First-principles data

DyNbO4 (dysprosium niobate) [C2/c] was studied in HSEsol (remark: doubtful), where its harmonic mean of the directional hole effective masses equals 5.609 mₑ. Within DFT (PBEsol), substitutional indium on the magnesium site (10-fold site) in Mg4PtSn [R-3m] (6.25% In-doped) (remark: doubtful: the k-mesh, or the interpolation on it, may be too coarse) is found to have a DOS near E_F (about ±0.4 eV) of 0.370 states/eV per atom. A neutral sulfur interstitial in Pb6SSe4Te [P1] (36 atoms per supercell) was studied in DFT (PBEsol), where its maximum change in position of a host atom equals 0.896 Å. Within HISS, the Y2AgSe (0 0 1) surface [Cmcm] (t_film = 6.2 Å) (remark: doubtful: it includes the strain energy of another functional's geometry) is found to have an E_surf of 1.03 J/m^2.